Simulation summary

[rev-vdW-DF2] reaction Ru(tmm)(CO)3* → Ru(tmm)(CO)2* + CO* on Ru(0001) precovered with 7.5 H per nm², 1.59 nm² cell, tmm: trimethylenemethane (remark: this method missed its lab check on clean surfaces' barriers; no saddle, as the path falls straight to the products): highest energy on the proposed pathway, relative to the vapor-phase reactant = -3.06 eV
[HSE06] silicon, divacancy (V2), in its lowest form at each charge (remark: the spin is unsure; a charge isn't stable at this strain): thermodynamic transition level +1/0 above the valence band edge for -2% biaxial strain on (001), in the most stable defect orientation = -0.032 eV
[r2SCAN-D4//ωB97X-D3(BJ)] gaseous SiH3(CH2Ph), name: (benzyl)silane (remark: not checked against measurements): ionization energy without geometry relaxation = 8.46 eV, IE_ad = 8.15 eV
[HSE06-D3//r2SCAN+rVV10] SiH(NMe2)3 adsorbed on chlorinated monoclinic HfO2(-111), with 2.3 terminal Cl and 6.9 bridging Cl per nm², coverage 0.76 per nm², intact (remark: not checked against measurements): E_ads (negative for stable adsorption) = -0.82 eV
[RPBE ΔSCF on r2SCAN+rVV10 geometries] clean NiSi(010) (Pnma setting, b the shortest axis), surface Ni atom (bonded to 4 Si, and to Cl of the adsorbate; 0.2 Å above the adsorbate-free surface's top heavy atom; one of 2 alike) beside intact adsorbed SiCl4, coverage 0.89 per nm² (remark: its lab check passed, but had no case like this; the thin slab distorts; the surface is metastable, as it has a lower form; at best metastable, as a reacted form is lower): Ni 2p3/2 binding energy shift relative to the substrate peak = -0.85 eV
[B2GP-PLYP-D3(BJ)//ωB97X-D3(BJ)] gas-phase electron-impact dissociative ionization e + AlFBr₂ → AlFBr⁺ + Br + 2e (remark: not checked against measurements): thermochemical threshold Eth(0 K) = 12.20 eV
[optB88-vdW//r2SCAN+rVV10] AlN(0001), with NH2 on three in four of the top Al atoms and NH3 on the rest, carrying the product of Mo(CO)6 → Mo(CO)5* + CO, reaction Mo(CO)5* + H2 → Mo(CO)5(H2) (which leaves the surface), 1.00 nm² cell (remark: not checked against measurements; the polar slab has an unscreened field): Ea from the adsorbed state = 0.92 eV, ETS − E(separated reactants) = 0.81 eV, final-state energy with products adsorbed, relative to reactants at infinite separation = 0.33 eV, ΔEr for non-interacting reactants going to non-interacting products = 0.88 eV, gaseous product desorption energy = 0.55 eV
[r2SCAN-D4//ωB97X-D3(BJ)] reaction of Ta(CH₃)₃Cl₂ with SiH₄ to form Ta(SiH₃)(CH₃)₃Cl and HCl in the gas phase (remark: not checked against measurements; the saddle lies below the separated products): enthalpy of the singlet transition state relative to the separated reactants at 298 K = 182.2 kJ/mol
[r2SCAN] a-In–Ga–Zn–O with cation ratio In:Ga:Zn = 1:1:4, Zn atom (bonded to 4 O; 2.89 Å from the defect) at interstitial H (charge -1; as H on metal; nearest metals Ga at 1.6 Å, Zn at 2.6 Å, Zn at 2.9 Å, Zn at 3.0 Å and Zn at 3.0 Å) (remark: such values missed their lab check; a learned potential made the glass; usually not the lowest form at this charge): ⁶⁷Zn NQCC (C_Q) = 14.6 MHz, EFG tensor asymmetry = 0.28
[PBEsol ΔSCF on r2SCAN+rVV10 geometries] TiN(111), with a full layer of O in the places of the next N, and H on one O in three, F atom (bonded to Ti of the surface; one of 2 alike) of reacted F2 (split into 2 × F (on Ti)), coverage 1.08 per nm² (remark: not checked against measurements; an idealized termination; other products may be lower): F 1s core-level shift vs. F-bonded F in gaseous F₂ (adsorbate-free surface work function added to the binding energy) = -8.57 eV
[PBEsol on rescaled r2SCAN geometries] RuAl [Pm-3m], free-standing 3.01 nm thick (111) film, 35 atomic layers, both faces Al-terminated, 300 K, current along [10-1] (remark: not checked against measurements): width-normalized ballistic conductance at ΔEF = -0.2 eV = 39.6 G₀/nm, width-normalized ballistic conductance at ΔEF = -0.1 eV = 36.0 G₀/nm, width-normalized ballistic conductance at ΔEF = +0.1 eV = 32.8 G₀/nm, width-normalized ballistic conductance at ΔEF = +0.2 eV = 28.0 G₀/nm
[r2SCAN with semicore states] melt-quenched amorphous InGaZnO₄ (quench rate 270 K/ps), O atom (bonded to 1 In, 2 Ga and 1 Zn at 1.81 to 2.35 Å), defect-free, quenched sample 7 (remark: such values missed their lab check; a learned potential made the glass): C_Q (e²qQ/h) of ¹⁷O = 2.29 MHz
[r2SCAN+rVV10] t-HfO₂ (space group P42/nmc) co-doped with 6.25% Y and 6.25% Sc on cation sites plus 3.12% compensating V_O per O site, stress-free, one quasi-random Hf28Y2Sc2O62 cell (remark: this method missed its lab check; the tetragonal cell is distorted, and is tetragonal only on average): mean strain-clamped static permittivity, electronic plus ionic = 25.9, smallest principal static relative permittivity, strain-clamped = 21.7, second-largest principal static permittivity at constant strain = 26.9, largest principal static εr at constant strain = 29.0
[scalar-relativistic LDA] an isolated pair of neutral Na and Cs atoms, lowest electronic state found, head-on collision, by centre-of-mass energy (remark: not checked against measurements): internuclear separation at closest approach for E = 1000 eV = 0.524 Å
[r2SCAN with HSE06 band edges] B-tantala, titanium at the tantalum position, with the pure elements as reservoirs (remark: not checked against measurements): defect formation enthalpy with the Fermi energy at midgap = 0.82 eV, most stable charge state with the Fermi level at midgap = -1 e
[r2SCAN+rVV10 on rescaled r2SCAN geometries] cubic molybdenum [Im-3m], vacancy-trapped argon, vacancies in equilibrium, under 1 bar of Ar, if no compound forms (remark: not checked against measurements): log₁₀ solubility of Ar (Ar/host atomic ratio) at 100 °C = -119.3, log₁₀ solubility of Ar (Ar/host atomic ratio) at 400 °C = -68.8, log₁₀ solubility of Ar (Ar/host atomic ratio) at 800 °C = -45.4
[DD-RSH-CAM] magnesia, rhenium at the magnesium position (remark: spin-orbit coupling matters here, and is left out; less sure for a partly filled d or f shell; a charge may not be stable; an unsure finite-size correction; the carriers may be the host's own; the host's gap may be too wide): (5+/4+) defect level above the top of the valence band = 0.22 eV, (5+/4+) defect level below the bottom of the conduction band = 8.30 eV
[HSE06 ΔSCF on r2SCAN+rVV10 geometries] clean α-Al₂O₃(0001), surface Al atom (bonded to 3 O, and to N of the adsorbate; 0.3 Å above the adsorbate-free surface's top heavy atom) beside reacted SiH3(NEt2) (split into C4H12NSi (on Al and O) and H (on Al)), coverage 0.73 per nm² (remark: its lab check passed, but had no case like this; its calibration, in a metal, may not carry over; other products may be lower): Al 2p3/2 XPS peak position on a binding-energy scale zeroed at the adsorbate-free surface's vacuum level and calibrated with one measured line = 78.08 eV
[ωB97M-V//ωB97X-D3(BJ)] gas-phase dissociative ionization e⁻ + Zr(OMe)4 → Zr(OMe)3⁺ + OCH3 + 2 e⁻ (remark: not checked against measurements): thermochemical threshold Eth(0 K) = 10.69 eV
[r2SCAN on r2SCAN+rVV10 geometries] clean C54 TiSi₂(001) surface, intact adsorbed MoF6, coverage 0.64 per nm² (remark: the thin slab distorts; the surface is metastable, as it has a lower form; partly dissociated, with a bond stretched by over 18%; at best metastable, as a reacted form is lower; a bond of the surface opens): Φ (with adsorbate) = 4.85 eV
[PBEsol] Au3Cd5 [I4/mcm], r2SCAN structure: ⟨vF⟩ = 12.2 ×10⁵ m/s
[ωB97M-V/SMD//B3LYP-D4] initial intermediate in the rupture of the Si-N bond of Si(NH₂)₂F-NHSiH₃, a molecular model of silicon nitride, by the HF₂⁻ anion in water, 2 further explicit waters, etchant at 1 mol/L, associative path; at this point: adduct: Si-N Wiberg bond order (bond to the leaving group) = 0.72, IAO net charge q(Si) of the central atom = 1.83 e, partial charge on the leaving nitrogen from intrinsic atomic orbital analysis = -1.19 e
[r2SCAN+rVV10] NiF₂(110) slab, top Ni atom (originally bonded to 5 F) carrying 1 acac (the surface has 1 F fewer), 1.20 nm² cell: net Bader charge on the Ni atom = 1.48 e, total Bader charge of the ligands = -0.63 e, outward displacement Δz of the nickel atom = 0.10 Å, shortest Ni–surface bond length = 2.02 Å, remaining back-bond count of the Ni atom to the surface = 5
[HSE06] La-for-Si substitution in the TaN(001)/a-SiO₂/TaN(001) stack (excess O: 4.0 nm⁻²), 3.7 Å from the electrode's outer plane at interface 1, in the amorphous SiO2, at a site bonded to 4 O, 8.0×10¹³ per cm² (remark: one site in one model; includes another atom's leaving its site; a hybrid's energy for a metal is a doubtful reference; not checked against measurements): formation energy at the electrode's Fermi level (against double hcp La and Si) = -2.44 eV